Ag2HfCl6, neutral Ag vacancy in a sheet, 36-atom cell; r2SCAN; out-of-plane distance between the outermost atoms 2.955 Å; average outward displacement of the defect's nearest neighbors 0.034 Å; max. displacement of host atoms 0.147 Å
TaMn2Si (Fm-3m, No. 225), Zn at the Si position (Zn_{Si}), site fraction 1/8; PBEsol; length of lattice vector a 5.821 Å; mean dopant-site bond length (CN = 8) 2.564 Å; relative change in volume per atom 0.651 %
(001)-oriented strontium tellurate surface (P2/c, No. 13), 10.6-Å-thick slab; HSE06; theoretical minimum vertical band gap 3.955 eV
Ba4CaZn (P4/mmm, No. 123); rev-vdW-DF2; near-Fermi-level density of states (DOS, window half-width ≈ 0.4 eV) 1.454 states/eV per atom
CrMoF6 (R-3, No. 148), neutral antisite Mo on the Cr sublattice (Mo_{Cr}), 32 atoms per supercell; GAM; cell spin magnetic moment 24 μ_B; largest atomic spin magnetic moment 3.089 μ_B
Al4P2AsSb (I-4, No. 82), C at the P position (C_{P}) (site 1 of 2), site fraction 1/8; r2SCAN; length of lattice vector a 5.636 Å; c 11.22 Å; mean dopant-site bond length (CN = 4) 1.993 Å; relative change in volume per atom -3.410 %
ZrTiNi4Al2 (P4/mmm, No. 123); PBEsol; volume 13.1 Å3/atom
Ti4MoC5 (R-3m), N substituting for C (site 1 of 3), 1 in 20; HSE06; near-Fermi-level density of states (DOS, window half-width ≈ 0.4 eV) 0.208 states/eV per atom